Simulation summary

gas-phase oxidative addition Rh(MeCp) + SiH2Cl2 → Rh(SiH2Cl)(MeCp)Cl by PBE0-D3(BJ)//ωB97X-D3(BJ) (remark: the same calculation in ωB97M-V missed its lab check on activation energies) => H(TS) − ΣH(isolated starting reactants) at 298 K for step 2 of 2 on the singlet path -136.1 kJ mol⁻¹
an O vacancy holding one H in amorphous InGaZnO4 of low density (5.53 g/cm³), mean over sites, Fermi level at the conduction band minimum, against ½O2 and ½H2 by HSE06 (remark: a learned potential made the glass; not checked against measurements) => energy of formation for charge state +1 3.06 eV
nickel at the coincidence-lattice interface of copper (111) with the (0001) face of β-phase Si3N4, solute occupying the most open Cu site, one per 0.50 nm², surface cells matched 9:1, rotated by 0°, Si3N4 strained -0.3% and -0.3% by r²SCAN (remark: not checked against measurements; an idealized interface, with no sites tried inside the Si3N4) => ΔE_seg (bulk Cu substitutional reference, negative = exothermic segregation) 0.19 eV
diamond cubic Si (#227), (H_i + Au_Si) complex, charge +1, spin 1/2, about C1 symmetry, nucleus: Si with 4 Si at 2.35 to 2.36 Å, 3.78 Å from the atom with the most spin by HSE06 (remark: the isotropic part lacks core polarization) => ²⁹Si isotropic hyperfine coupling constant -14.8 MHz, anisotropic part b of the silicon-29 hyperfine interaction (where A∥ = a + 2b) -4.30 MHz
clean Mo(110), reaction MoCl5 → MoCl5* (between the inhibitors) at a full inhibitor layer of butanethiol (bound by BuSH → C4H9S* + ½ H2; 5.9 per nm²), 1.54 nm² periodic slab model by optB88-vdW//r2SCAN+rVV10 (remark: not checked against measurements; its electronic state is in doubt; the inhibitors move aside, over an unknown barrier) => ΔEr for forming the adsorbed products from the non-interacting reactants -1.61 eV
Nd-doped wurtzite AlN with Nd on 8.33% of cation sites, σ = 0, single SQS configuration, Al44Nd4N48 by HSE06 => vL along c at constant D 9.72 km s⁻¹
IrF2* + H* → IrF* + HF* on Ir(111) by optB88-vdW//rev-vdW-DF2 (remark: the same calculation in rev-vdW-DF2 missed its lab check) => activation energy relative to the separately adsorbed reactants 0.32 eV
amorphous HfO2 with 6.7 OH/nm², reaction C4H9S* + H2 → BuSH + H* at a full inhibitor layer of butanethiol (bound by BuSH + OH* → C4H9S* + H2O; 3.3 per nm²), 1.19 nm² periodic slab model by r2SCAN+rVV10 (remark: one patch of a glass that a learned potential made) => Bader partial charge on the reacting S atom in the transition-state structure -0.29 e
NH2/NH-terminated amorphous Si3N4 (4.3 NH2/nm², 4.3 NH/nm²), full inhibitor layer of trichloro(propyl)silane (bound by Si(nPr)Cl3 + H* → SiC3H7Cl2* + HCl), A = 1.16 nm², θ = 2.6 molecules nm⁻² by optB88-vdW//r2SCAN+rVV10 (remark: r2SCAN+rVV10 missed its lab check on layers' densities and losses; one patch of a glass that a learned potential made; sensitive to the site; the slab has a lower form) => average ΔE of reaction per molecule -0.41 eV, adsorption reaction energy of the weakest-bound molecule in the layer (negative = exothermic) -0.25 eV
SiH3(NEt2) adsorbed on bare W(110), molecular adsorption, coverage 0.88 nm⁻² by rev-vdW-DF2 => shortest Si-W bond length between adsorbate and surface 2.55 Å
alpha-quartz SiO2 (#154), (O_i + Sn_Si) complex, charge +1, spin 1/2, about C1 symmetry, nucleus: Si with 4 O at 1.58 to 1.74 Å, 2.32 Å from the atom with the most spin by HSE06 => local spin population from Voronoi analysis 0.001 electrons, s contribution to the site's PAW-sphere spin magnetisation -0.001 electrons, p-orbital spin population in the atom's PAW sphere -0.002 electrons, d-projected spin magnetization within the atom's PAW sphere 0.001 electrons
dissociative ionization of gas-phase CHF2Br by electron impact to give CHF2⁺ + Br + 2e⁻ by PBE0-D3(BJ)//ωB97X-D3(BJ) => thermochemical threshold at 0 K 11.69 eV
*AlH(CH3)2F + *RhF5 → *Rh(CH3)F5 + *AlH(CH3)F on the mixed Al/Rh-terminated RhAl(110) surface by harmonic transition-state theory on rev-vdW-DF2 (remark: this method missed its lab check on barriers; only an estimate, as no saddle converged) => log₁₀(k_−1/s⁻¹), reverse step, per site with θ = 1 for each reacting adsorbate, T = 300 °C 11.7
gaseous MnCl3⁺, sextet, rearranged, cation of: manganese trichloride by ωB97X-D3(BJ) => harmonic wavenumber of normal mode 1 of 6 in order of increasing frequency 27 cm⁻¹, harmonic wavenumber of normal mode 2 of 6 in order of increasing frequency 43 cm⁻¹, harmonic wavenumber of normal mode 3 of 6 in order of increasing frequency 109 cm⁻¹, harmonic wavenumber of normal mode 4 of 6 in order of increasing frequency 183 cm⁻¹, harmonic wavenumber of normal mode 5 of 6 in order of increasing frequency 487 cm⁻¹, harmonic wavenumber of normal mode 6 of 6 in order of increasing frequency 570 cm⁻¹
gas-phase ion-pair formation e⁻ + Zr(SiH3)(OMe)3 → Zr(OMe)3⁺ + SiH3⁻ + e⁻ by B2GP-PLYP-D3(BJ)//ωB97X-D3(BJ) (remark: not checked against measurements) => thermochemical threshold at 0 K 7.28 eV
oxidative addition W(CO)5(g) + SiH2Cl2(g) → WH(SiHCl2)(CO)5(g) by ωB97X-D3(BJ) => entropy of the singlet transition state relative to the separated reactants at 298 K and 1 bar -164.7 J/(mol K), zero-point energy correction to the activation enthalpy from separated reactants (singlet pathway) 2.0 kJ mol⁻¹
LaB6 (#221), relaxed using the r2SCAN functional by LAK => mean Fermi velocity vF 10.7 ×10⁵ m/s
lone molybdenum atom on a free-standing one-layer 1T-PtS2 membrane with one missing S atom in the top face, as-landed position, atom supplied from below by r2SCAN+rVV10 (remark: this method missed its lab check) => vertical displacement from the sheet midplane, upward positive -2.39 Å
initially clean Cu(110) after adsorption of 8.4 Cl atoms per nm², reaction Cl(g) → Cl(surface), in-plane supercell area: 0.72 nm2 by RPBE//r2SCAN+rVV10 (remark: r2SCAN+rVV10 missed its lab check) => integral reaction energy at this coverage, averaged from zero coverage -2.77 eV
atomic F on the Si-terminated tetragonal MoSi2(112) surface, F coverage 1.2 atoms/nm², lowest-energy site by r2SCAN+rVV10 on rescaled rev-vdW-DF2 geometries (remark: the same calculation in rev-vdW-DF2 missed its lab check on pure metals) => adsorption energy (F taken from gaseous HF minus ½ H2, negative if exothermic) -1.91 eV
an N vacancy near the interface of Al2O3 on GaN(0001), 4.1 Å into the GaN from interface 1, the Ga face, (0001), of GaN against Al2O3, at a site bonded to 4 Ga by HSE06 (remark: one site in one model; shallow levels aren't counted) => preferred charge state in the p-type limit (Fermi level at the GaN VBM) 3 e, stable defect charge state at EF = EC of GaN -1 e
gas-phase oxidative addition Ru(cymene) + NH3 → RuH(cymene)(NH2), cymene: p-cymene by PBE0-D3(BJ)//ωB97X-D3(BJ) (ωB97X-V for some structures) (remark: the same calculation in ωB97M-V missed its lab check on activation energies) => ΔH‡(298 K) relative to separated reactants on the triplet surface 0.0 kJ mol⁻¹
amorphous In-Ga-Zn oxide (In:Ga:Zn = 1:3:6), O atom (of a hydroxyl; neighbours Zn at 1.97 Å (which has 4 O), In at 2.15 Å (5 O); H at 0.970 Å; 0.97 Å from the defect) at interstitial H (charge +1; as a hydroxyl; nearest metals Zn at 2.5 Å, In at 2.5 Å, Zn at 2.8 Å, In at 2.8 Å and Zn at 2.8 Å), 1 eV broadening, energy scale calibrated to ZnO's measured peak by r2SCAN with half a core hole (remark: such values missed their lab check; a learned potential made the glass) => oxygen K-edge photoabsorption onset (defined by σ reaching 0.25 Mb) 533.50 eV, O K-edge XAS centroid (528–548 eV) 539.87 eV, X-ray absorption peak energy Ep (O K edge, 1st of 2 peaks) 534.8 eV, photon energy of O K-edge absorption peak 2 of 2 538.7 eV
bare RuAl(110) surface, N atom (bonded to 2 C and Ta; one of 3 alike) of intact adsorbed Ta(NMe2)5, surface coverage 1.00 nm⁻² by PBEsol ΔSCF on r2SCAN+rVV10 geometries (remark: not checked against measurements; at best metastable, as a reacted form is lower) => core-level N 1s binding-energy shift (relative to N bonded to 2 C and Ta in gaseous Ta(NMe2)5, 1.45, 1.45 and 2.04 Å from its heavy neighbours, after adding the adsorbate-free surface's work function) -0.12 eV
the second transition state in the aqueous oxidation of the Si-Si bond of Si(SiH3)(OH)F-SiH3 (a cluster model of silicon) by peracetic acid, 3 further explicit waters, etchant at 1 mol/L, multistep oxidation; at this point: Si-O forms, Si-Si breaks and O-O breaks by B3LYP-D4/C-PCM => r(Si–Si_leaving) 2.434 Å, imaginary frequency magnitude 410 cm⁻¹
bare Ru(0001), reaction Ti(NMe2)4 → C8H23N4Ti* + H* (by C-H scission; Ti(NMe2)4 = tetrakis(dimethylamido)titanium) at a full inhibitor layer of acetylacetone (enol) (bound by Hacac → C5H7O2* + ½ H2; 2.5 per nm²), 1.57 nm² cell by optB88-vdW//r2SCAN+rVV10 (remark: not checked against measurements; a product has no bond to the surface, and might desorb; the inhibitors move aside, over an unknown barrier) => ΔEr for forming the adsorbed products from the non-interacting reactants -0.06 eV
NiF2(110), top Ni atom (originally bonded to 5 F) carrying 2 acac (the surface has 2 F fewer), in-plane supercell area: 1.20 nm2 by r2SCAN+rVV10 (remark: crowded by its periodic images) => Bader charge q of the nickel atom 1.44 e, Σq_Bader over the ligands -1.24 e, Δz of the Ni atom (positive outward) 0.21 Å, shortest surface bond of the Ni atom 1.99 Å, number of bonds still linking the Ni atom to the surface 4
In2O3 in the amorphous phase, O atom (of a hydroxyl; neighbours In at 2.18 Å (which has 5 O), In at 2.20 Å (6 O), In at 2.25 Å (5 O); H at 0.972 Å; 0.97 Å from the defect) at interstitial H (charge +1; as a hydroxyl; nearest metals In at 2.6 Å, In at 2.6 Å, In at 2.7 Å, In at 3.1 Å and In at 3.3 Å) by r2SCAN ΔSCF (remark: a learned potential made the glass; without the cell's charged background, about 0.2 eV higher per unit of positive charge) => O 1s BE shift vs. mean O BE of the defect-free film 2.10 eV
amorphous Al2O3 with 7.2 OH/nm², Mo(CO)6 adsorbed on a full inhibitor layer of iodoethane (bound by EtI + H* → C2H5* + HI; 4.5 per nm²), less one molecule per cell,, in-plane cell area 1.11 nm², pressure of the gas 10 Pa by transition-state theory on r2SCAN+rVV10 (remark: not checked against measurements; one patch of a glass that a learned potential made; the slab has a lower form; with estimated vibrations) => lg θeq for molecular adsorption at 250 °C, with no reactions considered -7.7
WSi2 (#139), In_W by RPBE on r2SCAN geometries (remark: not checked against measurements; may not be converged with the cell's size) => heat of solution of indium (references: bulk In and bulk W) 5.22 eV
RhSi (#62), one N atom captured by the Si monovacancy, N coordinated by 2 Si and 3 Rh by r²SCAN => N vibrational energy ħω (lowest of three modes, frozen host lattice) 35 meV, energy quantum of the second-highest of the three localised nitrogen vibrations with the host held fixed 47 meV, energy of the highest of the three local vibrational modes of N in a frozen host lattice 60 meV
MoP (#187), isolated 0.8 nm thick (0001) slab, conduction along [11-20] at 300 K, ordered array of 5.5 fluorine adatoms per nm² on the upper face of 5 atomic layers ending in molybdenum on both sides by RPBE on rescaled r2SCAN geometries (remark: not checked against measurements) => Sharvin conductance per unit width 6.64 G₀/nm, ballistic conductance per unit cross-sectional area 0.643 ×10¹⁵ S/m², (G_bal/A)/(G_bal/A)_bulk 1.07, bulk-normalized conductivity (CRTA, same τ as bulk) 0.455